DFT results

DFT (PBEsol) predicts that C substituting for Zn in ZnTe in F-43m (1 in 16) has a substitution energy E_sub of 5.36 eV.